Computed values

| Formula | Space group | System | Theory | Result | expt. |
|---|---|---|---|---|---|
| Pd3Te2 | R32 | - | DFT-PBEsol | mass density 9.18 g/cm3; energy relative to competing phases -33 meV/atom; density of states at the Fermi energy 0.33 per eV per atom | Pd3Te2 (Rh3Te2 type, Cmcm): density 9.87 g/cm³ (X-ray density, X-ray diffraction) |
| Ti3Ni20B6 | Fm-3m | (110) surface, no spin | DFT-r2SCAN | surface energy σ 2.71 J/m² | - |